Simulation summary

At the optB88-vdW level, ZnSiN2 [P3m1] shows a stiffness matrix element C13 of 73.79 GPa, a stiffness matrix element C33 of 374.7 GPa and a stiffness matrix element C44 of 69.72 GPa.